DyAl (Pbcm): theory against experiment

### Density
| source | value | notes |
|---|---|---|
| DFT-r2SCAN | 6.8 g/cm³ | calculated |
| lab | 6.783 g/cm³ | rhombic, X-ray density |